Simulation summary

PbLa₂Te₄ (I4̄2d, no. 122) by HSE06 hybrid DFT → theoretical bandgap energy 1.78 eV
BiSn4PTe4 (Cm) by HSE06 hybrid DFT (remark: without spin-orbit coupling) → theoretical bandgap energy 0.22 eV
SiO₂ (Ibam, no. 72) by DD-RSH-CAM → theoretical bandgap energy 10.79 eV [measured: SiO2 (quartz, P3121): band gap = 9.0 eV (approximate)]
Bi₂Sb (I4/mmm, no. 139) by r²SCAN+rVV10 → theoretical bandgap energy 0.00 eV